Computed values

1. Sm on CdZnTe2(001): r2SCAN with HSE06 band edges (remark: this method failed a lab check: a barrier's change between two contacts on one III–V crystal; this method failed a lab check: a barrier's change between two nitrides or other such compounds on Si or Ge; 4f levels left out) n-type Schottky barrier height 0.18 eV
2. face-centered cubic Au(111)/orthorhombic Cd2GeAs4(001) interface: r2SCAN+rVV10 with HSE06 band edges (remark: this method failed a lab check: a barrier's change between two metals on one substrate) n-type Schottky barrier height 0.62 eV, p-type Schottky barrier height 0.12 eV
3. I41md NbP(001) on Pnnm FeSe2(010): r2SCAN+rVV10 with HSE06 band edges (remark: this method failed a lab check: a barrier's change between two metals on one substrate) n-type Schottky barrier height 0.91 eV, p-type Schottky barrier height 0.64 eV
4. orthorhombic Mo2C(010)/orthorhombic GdAlO3(110) interface: r2SCAN+rVV10 with HSE06 band edges (remark: this method failed a lab check: a barrier's change between two metals on one substrate; 4f levels left out) n-type Schottky barrier height 2.24 eV, p-type Schottky barrier height 4.60 eV
5. amorphous Nb0.9Zr0.1O2.45 on monolayer WSe2: r2SCAN with hybrid band edges (remark: a learned potential made the glass; this method failed its lab check) conduction-band offset ΔEc (barrier for electrons) -0.62 eV
6. 4H-SiC covered by Ti0.8Ga0.2O1.9: r2SCAN with hybrid band edges (remark: a learned potential made the glass; this method failed a lab check: barrier for electrons) conduction-band offset ΔEc (barrier for electrons) -0.273 eV
7. hexagonal CuS(0001)/trigonal GaPO4(0001) interface: r2SCAN+rVV10 with HSE06 band edges (remark: this method failed a lab check: a barrier's change between two metals on one substrate) n-type Schottky barrier height 3.09 eV, p-type Schottky barrier height 3.62 eV
8. tetragonal ZrAl3(001)/orthorhombic PbCl2(100) interface: r2SCAN+rVV10 with HSE06 band edges (remark: this method failed a lab check: a barrier's change between two metals on one substrate) n-type Schottky barrier height 1.73 eV
9. hexagonal NiAs(10-10)/rhombohedral TlBiS2(10-14) interface: r2SCAN+rVV10 with HSE06 band edges (remark: this method failed a lab check: a barrier's change between two metals on one substrate) n-type Schottky barrier height 0.06 eV, p-type Schottky barrier height 0.18 eV
10. tetragonal NbAs(001)/t-ZrO2(001) interface: r2SCAN+rVV10 with HSE06 band edges (remark: this method failed a lab check: a barrier's change between two metals on one substrate) n-type Schottky barrier height 1.37 eV
11. 1L Bi2Te3 contacted by TiN(110): r2SCAN+rVV10 with HSE06 band edges (remark: this method failed a lab check: a barrier's change between two contacts, against spectra) n-type Schottky barrier height -1.038 eV, p-type Schottky barrier height 1.476 eV
12. 1L PbI2 contacted by Tl(10-10): r2SCAN+rVV10 with HSE06 band edges (remark: this method failed a lab check: a barrier's change between two contacts, against spectra) n-type Schottky barrier height -0.509 eV
13. Ag(111)–LaInO3(010) interface: r2SCAN+rVV10 with HSE06 band edges n-type Schottky barrier height 2.56 eV
14. Li(110)–LaScO3(010) interface: r2SCAN+rVV10 with HSE06 band edges n-type Schottky barrier height 1.45 eV
15. film of Ni on InGaAs2(001): r2SCAN with HSE06 band edges (remark: this method failed a lab check: a barrier's change between two contacts on one III–V crystal; this method failed a lab check: a barrier's change between two nitrides or other such compounds on Si or Ge) n-type Schottky barrier height 0.09 eV
16. 1L WS2 covered by Nb0.9Ga0.1O2.4: r2SCAN with hybrid band edges (remark: a learned potential made the glass; this method failed its lab check) conduction-band offset ΔEc (barrier for electrons) -0.157 eV, valence-band offset ΔEv (barrier for holes) 3.027 eV
17. P63/mmc C(0001) on P63mc PbI2(0001) [4H polytype]: r2SCAN+rVV10 with HSE06 band edges (remark: this method failed a lab check: a barrier's change between two metals on one substrate) n-type Schottky barrier height 0.31 eV
18. tetragonal Mo5Si3(110)/sillenite-type Bi12GeO20(100) interface: r2SCAN+rVV10 with HSE06 band edges (remark: this method failed a lab check: a barrier's change between two metals on one substrate) n-type Schottky barrier height 0.75 eV
19. 1L Bi2Se3 contacted by Ru(10-11): r2SCAN+rVV10 with HSE06 band edges (remark: the sheet didn't stay whole; this method failed a lab check: a barrier's change between two contacts, against spectra) n-type Schottky barrier height -0.711 eV
20. B2 SmRh(110)/sillenite-type Bi12GeO20(110) interface: r2SCAN+rVV10 with HSE06 band edges (remark: this method failed a lab check: a barrier's change between two metals on one substrate; 4f levels left out) n-type Schottky barrier height 0.91 eV
21. CuPd(110)–LaGaO3(010) interface: r2SCAN+rVV10 with HSE06 band edges n-type Schottky barrier height 2.54 eV
22. B1 NdTe(100)/cubic BP(100) interface: r2SCAN+rVV10 with HSE06 band edges (remark: this method failed a lab check: a barrier's change between two metals on one substrate; 4f levels left out) n-type Schottky barrier height 1.48 eV, p-type Schottky barrier height 0.46 eV
23. 1L BiOI contacted by ZrC(100): r2SCAN+rVV10 with HSE06 band edges (remark: this method failed a lab check: a barrier's change between two contacts, against spectra) n-type Schottky barrier height -0.542 eV
24. face-centered cubic Au(111)/monoclinic Bi2Se3O10(110) interface: r2SCAN+rVV10 with HSE06 band edges (remark: this method failed a lab check: a barrier's change between two metals on one substrate) n-type Schottky barrier height 1.47 eV
25. CuAu-I-type MnPt(110)/β-BiF3(101) interface: r2SCAN+rVV10 with HSE06 band edges (remark: this method failed a lab check: a barrier's change between two metals on one substrate) n-type Schottky barrier height 1.38 eV
26. 1L BiOI contacted by Bi(0001): r2SCAN+rVV10 with HSE06 band edges (remark: this method failed a lab check: a barrier's change between two contacts, against spectra) n-type Schottky barrier height -0.425 eV
27. 1L BiOI contacted by Tl(0001): r2SCAN+rVV10 with HSE06 band edges (remark: this method failed a lab check: a barrier's change between two contacts, against spectra) n-type Schottky barrier height -0.66 eV
28. Fd-3m YRh2(100) on I4/mmm K2MgH4(001): r2SCAN+rVV10 with HSE06 band edges (remark: this method failed a lab check: a barrier's change between two metals on one substrate) n-type Schottky barrier height 0.49 eV
29. hexagonal Hf(0001)/sillenite-type Bi12SiO20(110) interface: r2SCAN+rVV10 with HSE06 band edges (remark: this method failed a lab check: a barrier's change between two metals on one substrate) n-type Schottky barrier height 1.34 eV
30. B1 NdTe(100)/orthorhombic Cd2GeAs4(001) interface: r2SCAN+rVV10 with HSE06 band edges (remark: this method failed a lab check: a barrier's change between two metals on one substrate; 4f levels left out) n-type Schottky barrier height 0.40 eV, p-type Schottky barrier height 0.34 eV
31. film of CuS on InAs(100): r2SCAN with HSE06 band edges (remark: this method failed its lab check) n-type Schottky barrier height -0.49 eV
32. La(001) on LaScO3(010) (orthorhombic perovskite structure): r2SCAN+rVV10 with HSE06 band edges n-type Schottky barrier height 1.61 eV